Calculated properties

## orthorhombic rubidium strontium bromide (Rb2SrBr4) (Pbam), (101)-oriented surface
r2SCAN+rVV10 results
surface energy γ: 0.3 J m⁻²

## monoclinic zinc ruthenium oxide (ZnRuO4) (P2/c), Ni_i
DFT (r2SCAN) results
change in cell volume induced by one extra nickel atom: 10.3 Å^3
change in total cell magnetisation on addition of one nickel atom: 1.94 μB